crystal & symmetry & system & theory & lowest optical-branch frequency at the BZ center (negative for an imaginary mode) [cm⁻¹] \\
\hline
Cu₂CdTiS₄ & I4̄2m & -1.5% (110) biaxial strain & DFT-PBEsol & 53.98 \\
ordered AlP₀.₅As₀.₅ & R3m & -0.75% strain applied along the [112̄0] axis & GFN1-xTB (tight binding) & 65.34 \\
hexagonal-diamond Ge & P6₃/mmc & +0.8% strain applied along the [112̄0] axis & PET-OMat-S (machine-learned potential) & 48.77 \\
TiO₂ & P3₂21 & - & GFN1-xTB (tight binding) & 38.78 \\
CdZn₂Sn & F4̄3m & - & MACE-MPA-0 (machine-learned potential) & 67.14 \\
Pb3HfZrO7 & I4mm & - & MACE-MPA-0 (machine-learned potential) & -94.42 \\
ordered In₀.₅Ga₀.₅P & R3m & lattice parameters set to InGaAs₂ values & CHGNet 0.3.0 (machine-learned potential) & 51.55 \\
PtTe2 & P-3m1 & - & rev-vdW-DF2 & 104.6 \\
ordered CuSe₀.₅Te₀.₅ & P6̄m2 & -0.8% strain applied along the [0001] axis & DFT-PBEsol & 87.38 \\
InLiO & P4/mmm & -0.75% (001) biaxial strain & DFT-PBEsol & 88.17 \\
BaSi & Cmcm & under 0.5 GPa pressure & SevenNet-l3i5 (machine-learned potential) & 60.88 \\
NbSTe & P6̄m2 & - & rVV10 & 20.48 \\